First-principles data

According to PBEsol, Au1 Mg1 Sb1 (space group P63mc) has an elastic constant C33 of 109.6 GPa, an elastic constant C44 of 10.92 GPa, a Poisson's ratio (Hill) of 0.387, a polycrystalline longitudinal elastic wave velocity v_l of 3.276 km/s, a v_t (polycrystal) of 1.406 km/s and a θ_D from elastic constants of 168.2 K.

At the HSE06 level, Ac2OH4 (space group R-3m) shows an elastic constant C33 of 133.2 GPa, an elastic constant C44 of 32.12 GPa, a Poisson's ratio (Hill) of 0.325, a polycrystalline longitudinal elastic wave velocity v_l of 3.915 km/s, a v_t (polycrystal) of 1.995 km/s and a θ_D from elastic constants of 277.4 K.

At the PBEsol level, O3 Si1 Zn1 (space group R32) shows an elastic constant C33 of 432.1 GPa, an elastic constant C44 of 86.66 GPa, a Poisson's ratio (Hill) of 0.332, a polycrystalline longitudinal elastic wave velocity v_l of 8.120 km/s, a v_t (polycrystal) of 4.071 km/s and a θ_D from elastic constants of 655.6 K.

According to r2SCAN, ordered Mg0.5Cd0.5Se (space group P-4m2) has an elastic constant C33 of 61.05 GPa, an elastic constant C44 of 23.84 GPa, a Poisson's ratio (Hill) of 0.354, a polycrystalline longitudinal elastic wave velocity v_l of 4.029 km/s, a v_t (polycrystal) of 1.917 km/s and a θ_D from elastic constants of 212.6 K.